Simulation summary

With r2SCAN on r2SCAN+rVV10 geometries, we obtain for an N atom (bonded to C and N, and to Hf of the surface) of intact adsorbed 1,2,4-triazole on monoclinic HfO2(-111) hydroxylated to 2.3 bridged and 2.3 terminal OH groups/nm² (coverage 0.76 per nm²) a Bader charge of N (ground state) of -0.83 e, a Bader charge of N (with the core hole, counting its charge) of -0.82 e and an adsorbate's gain of Bader electrons with the core hole (which overstates the charge transfer) of 0.15.
With r2SCAN ΔSCF on r2SCAN+rVV10 geometries, we obtain for an F atom (in F4H2NW; bonded to W; accepting 2 H bonds from O; one of 4 alike) of the adsorbed product of the step O-WF5* + NH3 → O-WF4(NH2)* + HF (earlier: WF6 binds at O-H and loses F as HF) on α-cristobalite SiO2(101) with 4.9 single silanols per nm² (coverage 0.61 per nm²) (remark: its lab check passed, but had no case like this; the product may have lower forms) a core-level F 1s binding energy (from the vacuum level of the adsorbate-free surface, calibrated to one measured line) of 691.35 eV.
Calculations on a Ga atom (bonded to 4 O; 3.86 Å from the defect) at interstitial H (charge -1; as a hydroxyl; nearest metals Ga at 2.5 Å, Ga at 2.6 Å, Zn at 2.6 Å, Ga at 2.8 Å and Zn at 2.9 Å) in amorphous InGaZnO4 (cooled at 270 K/ps) with HSE06 on r2SCAN geometries (remark: such values missed their lab check; a learned potential made the glass; it may ionize in a larger cell; metals trap two of the electrons, and in HSE06 such forms are almost never as stable as charge +1) yield a quadrupole coupling C_Q of ⁷¹Ga of 19.1 MHz.
With HSE06, we obtain for an oxygen dopant on a carbon site adjacent to an oxygen dopant on a carbon site (O_C–O_C) in 4H-CSi (P63mc) (4H polytype, charge -1, spin 1/2, on the hexagonal site of C and the hexagonal site of C, about C1 symmetry) a net spin on all the C atoms of 0.28 electrons, a net spin on all the O atoms of 0.03 electrons and a net spin on all the Si atoms of 0.69 electrons.
With r2SCAN+rVV10, we obtain for the reaction Si-O + H2O → Si-OH + H-O of one molecule with one Si-O bond in MgSiO3 with an amorphous structure (at one 1.6 Å bond picked for a low transition state, with the attacked Si bonded to 4 O, and the leaving O to 1 Si and 3 Mg at angles of 116°, 118° and 139° to the bond) (remark: barely checked against measurements; a learned potential made the glass; other bonds change too; probably about 0.2 eV too low, to judge by coupled cluster on molecules; the search is unsure in glasses with a metal; the attacked bond doesn't fully break; counted from a lower form of the glass) a transition-state energy (relative to the free gas and the empty glass) of 0.01 eV.
Calculations on the ligand transfer F* + SiCl2(CH3)2 → Cl* + SiFCl(CH3)2, which hands Cl to a top Zr atom (originally bonded to 5 F and 3 O) on fluorinated monoclinic ZrO2(-111), with 18.0 F per nm² (1.33 nm² cell) with transition-state theory on r2SCAN+rVV10 (remark: this method missed its lab check on barriers; the products lie above the transition state; the starting site has a lower form; the surface is metastable, as it has a lower form) yield a log10 of the rate of crossing the barrier in s⁻¹ (from the gas at 1 Torr, per free site, 150 °C) of -7.3, a log10 of the rate of crossing the barrier in s⁻¹ (from the gas at 1 Torr, per free site, 250 °C) of -5.9, a log10 of the rate of crossing the barrier in s⁻¹ (from the gas at 1 Torr, per free site, 350 °C) of -4.9, a log10 of the rate constant of crossing the barrier in s⁻¹ (from the adsorbed state, 150 °C) of -1.6, a log10 of the rate constant of crossing the barrier in s⁻¹ (from the adsorbed state, 250 °C) of 0.9 and a log10 of the rate constant of crossing the barrier in s⁻¹ (from the adsorbed state, 350 °C) of 2.6.
Calculations on a single Ru interstitial in a-C:H with 36% H content (charge 0, mean over cells' lowest sites) with HSE06 on r2SCAN geometries (remark: not checked against measurements; the glass is a bond-switching model; the glass settled further in some cells) yield a solution energy (against a free Ru atom) of -2.95 eV.
With r2SCAN, we obtain for an aluminum dopant on a zinc site adjacent to a nitrogen dopant on an oxygen site (Al_Zn–N_O) in OZn (charge 0, atom: O with 1 Al at 1.81 Å and 3 Zn at 2.01 to 2.05 Å, 1.8 Å from the defect) a Bader charge of O (ground state) of -1.43 e and a change in the Bader charge of O (from the perfect crystal) of -0.16 e.